PBEsol gives anatase-type SnO<sub>2</sub> (under biaxial strain of +2.4% in the (001) plane, other dimensions fixed) an ε(0) of 10.6. Experimentally, unstrained SnO2 (cassiterite, P42/mnm) has a static permittivity of 14 (natural mineral, dielectric-liquid separation method).
PBEsol predicts that Na<sub>2</sub>Be<sub>3</sub>S<sub>4</sub> (sodium beryllium sulfide) (space group P-6m2) (under biaxial strain of +2.4% in the (0001) plane, other dimensions fixed) has an ε(0) of 7.2.
PBEsol gives tetragonal ZrO<sub>2</sub> an ε(0) of 50.0. As measured, it has a static permittivity of 26 (tetragonal, ceramic, 298 K, at 100 kHz).
PBE predicts that ordered Mg<sub>0.25</sub>Zn<sub>0.75</sub>O (space group P3m1) (remark: doubtful) has an ε(0) of 9.2.
LDA gives alpha-GaPO4 (space group P3121) (at 4 GPa) an ε(0) of 6.5. Experiment gives GaPO4 (alpha-quartz type, P3121) at ambient pressure a static permittivity of 6.6 (single crystal, along c, 298 K, clamped).
PBEsol predicts that ordered Hf<sub>0.75</sub>Zr<sub>0.25</sub>O<sub>2</sub> (space group Amm2) (remark: doubtful) has an ε(0) of 58.0.
PBEsol predicts that ordered Ga<sub>0.25</sub>Al<sub>0.75</sub>N (space group P3m1) has an ε(0) of 9.0.
PBEsol gives Al<sub>3</sub>PAs<sub>2</sub> (space group Cmc2<sub>1</sub>) (uniaxially strained by -1.5% along [010]) an ε(0) of 11.2.
PBEsol predicts that cubic Cs<sub>3</sub>AlF<sub>6</sub> (ε = +1% along [110], all other strain components zero) has an ε(0) of 13.2.
PBE gives willemite-II Si<sub>3</sub>N<sub>4</sub> (-0.5% (111) biaxial strain) an ε(0) of 9.4. Experiment gives unstrained Si3N4 (amorphous) a static permittivity of 7.5 (298 K).
PBEsol predicts that ordered Ge<sub>0.5</sub>Si<sub>0.5</sub>O<sub>2</sub> (space group Cmmm) (uniaxially strained by +1.2% along [100]) has an ε(0) of 12.9.
PBEsol gives ordered Mg<sub>0.5</sub>Zn<sub>0.5</sub>O (space group P3m1) (uniaxially strained by +1.5% along [11-20]) an ε(0) of 7.7.
PBE gives TiO<sub>2</sub> (anatase) an ε(0) of 59.4. When it is measured, the static permittivity is 31 (anatase).
PBEsol predicts that ordered In<sub>0.5</sub>Sc<sub>0.5</sub>N (space group P3m1) has an ε(0) of 13.1.
PBEsol gives YOCl (space group P4/nmm) an ε(0) of 16.8.
PBEsol gives cubic perovskite CsHgF<sub>3</sub> an ε(0) of 15.0.